Calculated properties

DFT (PBEsol) gives LiAg2Cu2Cl5 (Cm, no. 8) (remark: doubtful) a hole eff. mass (directional harmonic avg.) of 2.464 m_0.

r2SCAN meta-GGA gives CoPdTe4 (P2/m, no. 10) (biaxial ε∥ = -1.6% in (001) ∥ {10-10}_hex of the parent lattice) a DOS within ~0.4 eV of EF of 0.356 states/eV per atom.

DFT (PBEsol) gives a neutral gallium vacancy (VGa) in CuAu-ordered GaP0.5As0.5 (32-atom cell, chemical potentials of the pure elements) a defect formation energy of 3.8 eV.

r2SCAN meta-GGA predicts that a substitutional silver impurity at the cadmium site (AgCd) in chalcopyrite CdSiAs2 (1 of 8 replaced) has a cell parameter a of 5.937 Å, a cell length c of 10.82 Å, an average bond length at the dopant site (4 nearest neighbors) of 2.584 Å and a relative variation of the volume per atom of -0.560 %.

PBE+D3(BJ) predicts that a nanosheet of Janus SnSSe (4 monolayers) (remark: doubtful) has a conduction band minimum below the vacuum level of 5.9 eV.

DFT (PBE) predicts that the (100) CaCO surface (I4mm, no. 107) (t_film = 3.6 Å) has a DOS within ~0.2 eV of EF of 0.312 states/eV per atom.

DFT (PBEsol) predicts that a substitutional gallium impurity at the silicon site (GaSi) (next to 1 Ge and 3 Sn) in ordered Sn0.5Ge0.25Si0.25 (P3m1, no. 156) (1 of 8 replaced) has a DOS within ~0.4 eV of EF of 0.149 states/eV per atom.

HSE06 hybrid DFT gives ordered In0.5Ga0.5P0.5As0.5 (P3m1, no. 156) a calculated largest Eg near the Fermi energy of 1.026 eV and a calculated electronic gap between occupied and empty levels of 1.026 eV.

DFT-LDA predicts that ZrGeSi4N8 (Pm) has an average electron effective mass of 0.81 m_0.

DFT (PBE) predicts that the (0001) surface of Mg3Au (P63/mmc) (12.7 Å film) (remark: doubtful) has a DOS within ~0.2 eV of EF of 0.315 states/eV per atom.

DFT (PBEsol) gives Hf3Zr3SiC2N3 (Cm) a mean atomic volume of 13 Å³ per atom.

Experimentally, Al2S3 (α, P61) has a band gap of 4.1 eV (300 K). HSE06@PBE gives Al2S3 (R-3c, no. 167) a calculated energy band gap of 3.4 eV.